First-principles data

At the PET-MAD-S 1.6 (machine-learned potential) level, Cs₂CuYCl₆ (Fm-3m, #225) shows a volume of 28.1 Å³/atom. According to AM05, ordered CoGa₀.₅Al₀.₅ (P4/mmm, #123) ((110) in-plane biaxial strain of +2%) has a volume of 11.7 Å³/atom. At the PET-OMat-S (machine-learned potential) level, LaFe2P2 (I4/mmm) shows a volume of 15.9 Å³/atom. According to PET-OMat-S (machine-learned potential), HfSi₃C₂Ge₂ (P3m1, #156) (under 15 GPa) has a volume of 13.5 Å³/atom. According to rev-vdW-DF2, Ge₂C₃ (R3m, #160) has a volume of 11.3 Å³/atom. According to GGA-PBEsol, ZrMoMn₂Ru₄ (R-3m, #166) ((0001) in-plane biaxial strain of +0.75%) has a volume of 14.6 Å³/atom. According to LDA, ordered GaAs₀.₇₅P₀.₂₅ (P-43m, #215) has a volume of 21.7 Å³/atom. According to rigid-ion Morse (force field), BaSrZr₂O₆ (Pmm2, #25) (remark: doubtful) has a volume of 14.6 Å³/atom.